| compound | case | theory | remark | result |
|---|---|---|---|---|
| Cl-covered monoclinic HfO2(-111) with 2.3 terminal (on-top) and 6.9 bridging Cl per nm² | one impact of a neutral 15 eV Ar atom, incident along the normal, aimed at a point 0.1 Å from the highest atom, which is Cl, on a line that passes 0.07 Å from Cl 2.1 Å above the top and 0.70 Å from Hf 0.2 Å below the top, slab at 0 K, depths below the host's highest atom, negative above it | r2SCAN molecular dynamics | one trajectory, not a mean | depth of the projectile (at 1.3 fs) -5.84 Å; depth of the projectile (at 8.9 fs) -5.19 Å; depth of the projectile (at 16.6 fs) -4.55 Å; depth of the projectile (at 26.1 fs) -3.86 Å; depth of the projectile (at 29.8 fs) -3.68 Å; depth of the projectile (at 64.9 fs) -3.71 Å |
| single-layer WSe2 nanosheet | one impact of a neutral 25 eV Ar atom, 0° incidence, targeted 0.1 Å from the highest W, straight-line path 1.84 Å from one top-layer Se atom and 1.87 Å from another, 0 K slab, z positive into the surface from the host's highest atom | r2SCAN molecular dynamics | one trajectory, not a mean | depth of the projectile (at 1.2 fs) -3.42 Å; depth of the projectile (at 7.1 fs) -2.77 Å; depth of the projectile (at 13.1 fs) -2.12 Å; depth of the projectile (at 19.2 fs) -1.48 Å; depth of the projectile (at 26.4 fs) -0.84 Å; depth of the projectile (at 42.9 fs) -0.18 Å |
| amorphous SiO2 with 1.4 free OH groups per nm² | one impact of a neutral 50 eV Ar atom, incident at 55° from the normal, on a line that passes 1.36 Å from O 3.6 Å below the top and 1.60 Å from O 4.2 Å below the top, slab at 0 K, depths below the host's highest atom, negative above it | r2SCAN molecular dynamics | one trajectory, not a mean; a learned potential made the glass | depth of the projectile (at 508.3 fs) -0.18 Å |
| clean W(100) | one impact of a neutral 25 eV He atom, normal impact, in-plane distance from the aim point 0.90 Å for outermost-layer W and 1.31 Å for W at depth 1.5 Å, sample at 0 K, depths referenced to the topmost host atom, negative outward | r2SCAN molecular dynamics | one trajectory, not a mean | depth of the projectile (at 0.4 fs) -3.37 Å; depth of the projectile (at 2.2 fs) -2.72 Å; depth of the projectile (at 4.1 fs) -2.07 Å; depth of the projectile (at 6 fs) -1.42 Å; depth of the projectile (at 8.1 fs) -0.78 Å; depth of the projectile (at 10.5 fs) -0.29 Å |